- cubic TiTaMoRh (F-43m), (110)-oriented surface, 4.4 Å thick layer: r²SCAN average nearest-neighbor distance ⟨d_NN⟩ 2.563 angstrom, height difference between the highest and lowest nuclei in the film 2.082 angstrom, shortest nearest-neighbor distance 2.556 angstrom